## fcc Rh(100)-(1×1)-H surface (one adatom per cell), primitive surface cell
r2SCAN results
remark: the layer's order was imposed
d_Rh-H (mean, added atom–substrate bonds): 1.75 Å